Computed values

Crystal & Symmetry & System & Theory & Remark & Isotropic part of the ²⁹Si hyperfine tensor [MHz] & Silicon-29 dipolar hyperfine coupling constant (A∥ − A$_{iso}$)/2 [MHz] \\
\hline
4H-CSi & - & As-Cl pair (AsSi–ClC), 4H polytype, charge -1, spin 1/2, on the hexagonal site of C and the hexagonal site of Si, about C1 symmetry, nucleus: Si with 4 C at 1.88 to 1.89 Å, 2.66 Å from the atom with the most spin & DFT-HSE06 & the isotropic part lacks core polarization & -16.3 & -1.81 \\
diamond cubic Si & Fd-3m & S-N pair ($\mathrm{S_{Si}}$–$\mathrm{N_{i}}$), charge 0, spin 1/2, about Cs symmetry, nucleus: Si with 4 Si at 2.36 to 2.37 Å, 3.8 Å from the atom with the most spin, mean of 2 alike & DD-PBE0 on HSE06 geometries & the cell is far too small for this state; the isotropic part lacks core polarization & -21.3 & -0.92 \\
zircon-type HfO$_{4}$Si & - & P-Ti pair (PSi–TiHf), charge -2, spin 1/2, about C1 symmetry, nucleus: Si with 4 O at 1.62 to 1.63 Å, 3.46 Å from the atom with the most spin & DFT-HSE06 & the isotropic part lacks core polarization & -6.09 & -0.67 \\
β-N$_{4}$Si$_{3}$ & P6$_{3}$/m & C-Si pair (CN–SiN), charge -1, spin 1/2, on the N site with 3 Si at a mean 1.73 Å and the N site with 3 Si at a mean 1.73 Å, about C1 symmetry, nucleus: Si with 3 N at 1.73 to 1.76 Å and 1 Si at 2.11 Å, with the most spin & r2SCAN on HSE06 geometries & this charge is never the stable one; the isotropic part lacks core polarization & -100 & -12.7 \\
alpha-quartz O$_{2}$Si & - & Tc incorporated on the Si sublattice (TcSi), charge 0, spin 1/2, about C2 symmetry, nucleus: Si with 4 O at 1.61 to 1.62 Å, 3.16 Å from the atom with the most spin, mean of 2 alike & DD-PBE0 on HSE06 geometries & the ground state is unsure; the isotropic part lacks core polarization & -17.1 & -1.66 \\